Computed values

formula  space group  system  functional  theoretical smallest direct gap [eV]  measured
zinc-blende gallium(III) arsenide  F4̄3m  -1.5% isotropic strain within the (111) plane  MS2  1.051  unstrained GaAs (F-43m): band gap 1.43 eV (bulk)
calcium magnesium antimonide CaMg₂Sb₂  P3̄m1  -0.5% isotropic strain within the (0001) plane  WC  1.491  -